Calculated properties

Task: estimate the r²SCAN result for the (001) surface of YRuB2 (Pnma) (ending in Ru over Y).
Answer: electron work function 3.0 eV

Q: What does r²SCAN give for the CrVB3 (001) surface (Cmcm, orthorhombic) (top layer CrVB3, then CrVB3)?
A: The electron work function is 5.1 eV.